Ti₃RhPt₂ in P4/mmm, #123 was studied in DFT (r2SCAN), where its volume equals 15.1 Å3/atom.
Within DFT-PBEsol, In₅GaPAs₅ in Cm, #8 is found to have a volume of 26.8 Å3/atom.
Cs₂K₂Mg₄SbAs₃ in I4mm, #107 was studied in DFT (r2SCAN), where its volume equals 30.9 Å3/atom.
Y₅Ag in P4/mmm, #123 was studied in DFT-PBEsol, where its volume equals 28.4 Å3/atom.